According to r2SCAN, a 2D sheet of ordered SnSe0.5Te0.5 (+1% in-plane biaxial strain) has a mean distance to the nearest neighbour of 2.779 Å, a height between the outermost atoms of 3.111 Å, a shortest distance from Sn to its first shell of neighbours of 2.671 Å and a longest distance from Sn to its first shell of neighbours of 3.268 Å.

According to PBEsol, perovskite lutetium chromite ((001) biaxial strain, ε∥ = +3%, ε⊥ = 0) (remark: not the ground state) has a mean distance to the nearest neighbour of 2.044 Å, a shortest distance from Lu to its first shell of neighbours of 2.198 Å and a longest distance from Lu to its first shell of neighbours of 2.719 Å.

At the PBE level, Ni1 Pt3 Si4 [Pm, #6] ((010) biaxial strain, ε∥ = +2%, ε⊥ = 0) shows a mean distance to the nearest neighbour of 2.412 Å, a shortest distance from Pt to its first shell of neighbours of 2.382 Å and a longest distance from Pt to its first shell of neighbours of 2.991 Å.

According to PBEsol, a 2D sheet of Se1 Te1 V1 has a mean distance to the nearest neighbour of 2.522 Å, a height between the outermost atoms of 3.400 Å, a lattice constant a of 3.223 Å, a lattice constant b of 6.230 Å and a mean distance from the V site to its 8 nearest neighbours of 2.672 Å.

At the PBE level, ordered Sn0.375Si0.625 [C2/c, #15] (lattice parameters set to Ge3Si5 values) shows a mean distance to the nearest neighbour of 2.329 Å and a mean distance from the Sn site to its 4 nearest neighbours of 2.508 Å.

At the PBE level, ordered PbS0.5Se0.5 [Pmmn, #59] (lattice parameters set to Sn2SSe values) shows a mean distance to the nearest neighbour of 2.937 Å and a mean distance from the Pb site to its 6 nearest neighbours of 2.974 Å.

At the PBEsol level, GST-124 [R-3m, #166] ((10-10) biaxial strain, ε∥ = +1.5%, ε⊥ = 0) shows a mean distance to the nearest neighbour of 2.985 Å, a shortest distance from Sb to its first shell of neighbours of 3.010 Å and a longest distance from Sb to its first shell of neighbours of 3.196 Å.

At the PBE level, a 2D sheet of manganous fluoride shows a mean distance to the nearest neighbour of 2.156 Å, a height between the outermost atoms of 1.927 Å, a lattice constant a of 3.342 Å and a mean distance from the F site to its 3 nearest neighbours of 2.156 Å.

At the PBEsol level, Li4Ag2ZnGe [R3m] (+1.5% uniaxial strain along [0001], other dimensions held) shows a mean distance to the nearest neighbour of 2.667 Å, a shortest distance from Ge to its first shell of neighbours of 2.672 Å and a longest distance from Ge to its first shell of neighbours of 2.716 Å.

According to PBEsol, Sn6SSe2Te3 [C2/m] (on the lattice of Ge6SSe2Te3) has a mean distance to the nearest neighbour of 2.781 Å and a mean distance from the Sn site to its 6 nearest neighbours of 2.853 Å.

At the r²SCAN+D3(BJ) level, Re1 S8 Ta1 V2 [P2/m, #10] (lattice parameters set to TaW2ReS8 values) shows a mean distance to the nearest neighbour of 2.368 Å and a mean distance from the V site to its 6 nearest neighbours of 2.360 Å.

According to LDA, a sheet of Hf4S4Te3Se has a mean distance to the nearest neighbour of 2.596 Å, a height between the outermost atoms of 3.224 Å, a lattice constant a of 7.349 Å and a mean distance from the Hf site to its 6 nearest neighbours of 2.649 Å.

At the PBEsol level, W2MoO9 [P-3m1] (+1.5% biaxial strain in the (0001) plane, other dimensions held) shows a mean distance to the nearest neighbour of 1.915 Å, a shortest distance from Mo to its first shell of neighbours of 1.913 Å and a longest distance from Mo to its first shell of neighbours of 1.913 Å.

According to PBE, Cd2 Mg1 O4 Sn1 [Pmm2, #25] ((001) biaxial strain, ε∥ = +1.6%, ε⊥ = 0) has a mean distance to the nearest neighbour of 2.112 Å, a shortest distance from Sn to its first shell of neighbours of 2.205 Å and a longest distance from Sn to its first shell of neighbours of 2.284 Å.

According to PBEsol, Y1 Zn1 [Pm-3m, #221] (lattice parameters set to YCu values) has a mean distance to the nearest neighbour of 2.969 Å and a mean distance from the Zn site to its 8 nearest neighbours of 2.969 Å.

At the PBEsol level, Li1 Mg1 Pt6 [P4/mmm, #123] (lattice parameters set to LiPt6Zn values) shows a mean distance to the nearest neighbour of 2.698 Å and a mean distance from the Mg site to its 12 nearest neighbours of 2.742 Å.

According to r2SCAN, YSc2InN4 [I4/mmm] (on the lattice of YSc2GaN4) has a mean distance to the nearest neighbour of 2.207 Å and a mean distance from the In site to its 6 nearest neighbours of 2.274 Å.

At the PBEsol level, w-boron nitride [P63mc, #186] ((10-10) biaxial strain, ε∥ = -3%, ε⊥ = 0) shows a mean distance to the nearest neighbour of 1.527 Å, a shortest distance from N to its first shell of neighbours of 1.527 Å and a longest distance from N to its first shell of neighbours of 1.547 Å.

At the PBE level, Al3 Au2 Co2 In3 [Pm, #6] ((001) biaxial strain, ε∥ = +2.4%, ε⊥ = 0) shows a mean distance to the nearest neighbour of 2.588 Å, a shortest distance from Al to its first shell of neighbours of 2.406 Å and a longest distance from Al to its first shell of neighbours of 3.037 Å.

At the PBE level, Mg4ZnO5 [R-3m] (+3% biaxial strain in the (10-10) plane, other dimensions held) shows a mean distance to the nearest neighbour of 2.152 Å, a shortest distance from Zn to its first shell of neighbours of 2.176 Å and a longest distance from Zn to its first shell of neighbours of 2.219 Å.

At the PBEsol level, Fe4 Ni1 [Fmmm, #69] ((001) biaxial strain, ε∥ = +2%, ε⊥ = 0) shows a mean distance to the nearest neighbour of 2.428 Å, a shortest distance from Fe to its first shell of neighbours of 2.423 Å and a longest distance from Fe to its first shell of neighbours of 2.461 Å.

At the r2SCAN level, Bi1 K2 O6 Ta1 [P4/mmm, #123] (lattice parameters set to K2TaNbO6 values) shows a mean distance to the nearest neighbour of 2.145 Å and a mean distance from the Bi site to its 6 nearest neighbours of 2.023 Å.

At the r2SCAN level, Ge5 Na1 [P-421m, #113] (uniaxial strain ∥ [110]: +2%, transverse dimensions constant) shows a mean distance to the nearest neighbour of 2.554 Å, a shortest distance from Na to its first shell of neighbours of 2.763 Å and a longest distance from Na to its first shell of neighbours of 3.286 Å.

According to r2SCAN, a 2D sheet of S5 Se1 W3 (uniaxially strained by +2.25% along a shortest lattice vector, transverse dimensions unchanged) has a mean distance to the nearest neighbour of 2.420 Å, a height between the outermost atoms of 3.272 Å, a shortest distance from S to its first shell of neighbours of 2.400 Å and a longest distance from S to its first shell of neighbours of 2.429 Å.

At the r2SCAN level, ordered Hf0.5Zr0.5N [P4/mmm, #123] (uniaxial strain ∥ [100]: +2%, transverse dimensions constant) shows a mean distance to the nearest neighbour of 2.276 Å, a shortest distance from Hf to its first shell of neighbours of 2.276 Å and a longest distance from Hf to its first shell of neighbours of 2.297 Å.

At the PBEsol level, a sheet of NaNbCl6 (+1.5% biaxial strain in its plane) shows a mean distance to the nearest neighbour of 2.408 Å.

According to PBE, a 2D sheet of F2 Li1 has a mean distance to the nearest neighbour of 1.984 Å, a height between the outermost atoms of 1.790 Å, a lattice constant a of 2.807 Å, a lattice constant b of 5.752 Å and a mean distance from the Li site to its 4 nearest neighbours of 1.991 Å.

At the PBEsol level, Pb1 Si5 Sn2 [Cmm2, #35] (lattice parameters set to Sn2GeSi5 values) shows a mean distance to the nearest neighbour of 2.420 Å and a mean distance from the Pb site to its 4 nearest neighbours of 2.632 Å.

At the PBEsol level, ilmenite-type manganese metastannate [R-3, #148] (uniaxial strain ∥ [1-100]: +1.5%, transverse dimensions constant) shows a mean distance to the nearest neighbour of 2.069 Å, a shortest distance from Sn to its first shell of neighbours of 2.056 Å and a longest distance from Sn to its first shell of neighbours of 2.142 Å.

At the PBEsol level, a sheet of HgSbSe2S shows a mean distance to the nearest neighbour of 2.458 Å, a height between the outermost atoms of 4.967 Å, a lattice constant a of 6.587 Å, a lattice constant b of 6.634 Å and a mean distance from the Sb site to its 4 nearest neighbours of 2.569 Å.

According to PBEsol, As3 Co1 La1 [C2/m, #12] (lattice parameters set to LaCoP3 values) has a mean distance to the nearest neighbour of 2.389 Å and a mean distance from the As site to its first shell of neighbours of 2.416 Å.

At the PBE level, strontium titanium oxide [Amm2, #38] (lattice parameters set to BaTiO3 values) shows a mean distance to the nearest neighbour of 2.037 Å and a mean distance from the Sr site to its 12 nearest neighbours of 2.880 Å.